[r2SCAN+rVV10 with HSE06 band edges] I4/mcm CoSn2(101) on Fd-3m MgRh2O4(110) (remark: this method failed a lab check: a barrier's change between two metals on one substrate): n-type SBH = 1.92 eV, p-type SBH = 1.20 eV
[r2SCAN+rVV10] tetragonal SrTiN2 (001)/tetragonal AlGaAs2 (001) [zincblende (100)]: ideal work of separation = 1.35 J/m2, d_min (film–substrate) = 1.92 Å, interface dipole potential = -2.74 eV